DFT results

## AuCdSn (F-43m)
DFT (r2SCAN) results
volume: 23 Å³ per atom